crystal  space group  system  functional  remark  result
orthorhombic AuKSe  Cmcm, No. 63  (010) surface plane, film thickness 16.3 Å  r²SCAN+D3(BJ)  -  electron affinity (EA) 2.27 eV
tetragonal BiAg<sub>5</sub>Mg<sub>4</sub>  P4/mmm, No. 123  (110) surface plane, film thickness 7.1 Å  HISS  doubtful: it includes the strain energy of another functional's geometry  surface energy σ 0.71 J/m2